nitrided SiO$_{2}$ on the (0001) and (000-1) faces of 4H-SiC, Si atom (bonded to 2 O at 1.64 to 1.66 Å, 1 C at 2.00 Å and 1 Si at 2.53 Å; 1.4 Å from the defect's centre; 1.3 Å into the amorphous SiO2 from the interface at the C face (000-1) of 4H-SiC) at an O vacancy (charge 0; 1.5 Å into the amorphous SiO2 from the interface at the C face (000-1) of 4H-SiC) in a stack by HSE06 ΔSCF (remark: atoms' shifts narrowly missed their lab check; one small model of the interface; the frozen core made Si's shifts 12% too large in test molecules) => ΔE$_{B}$(Si 2p) relative to the same atom in the defect-free system -0.67 eV
cuprite (dicopper oxide), (H$_{i}$ + Cl$_{O}$) complex, q = 0 by r2SCAN (remark: such values missed their lab check, which had only other elements) => initial-state Cu 2p core-level binding-energy shift relative to the perfect crystal (single atom 3.5 Å from the defect center, lower value of the 2 inequivalent sites at that distance) -0.51 eV, Cu 2p BE shift vs. defect-free bulk in the initial-state approximation (single atom 3.5 Å from the defect centre, higher-valued of 2 environments at this distance) -0.44 eV, Cu 2p XPS binding energy shift from the pristine host (initial-state approximation, one atom 4.1 Å away from the defect center) 0.14 eV, initial-state Cu 2p core-level binding-energy shift relative to the perfect crystal (single atom 4.3 Å from the defect center, lower value of the 2 inequivalent sites at that distance) 0.00 eV, Cu 2p BE shift vs. defect-free bulk in the initial-state approximation (single atom 4.3 Å from the defect centre, higher-valued of 2 environments at this distance) 0.18 eV, initial-state Cu 2p core-level binding-energy shift relative to the perfect crystal, averaged over 2 atoms 4.4 Å from the defect center -0.02 eV